Simulation summary

LuNiPb (P-62m)
functional: DFT-r2SCAN
elastic constant C11: 164 GPa
elastic constant C12: 60.1 GPa
elastic constant C13: 79.8 GPa
elastic constant C33: 117 GPa
elastic constant C44: 69.3 GPa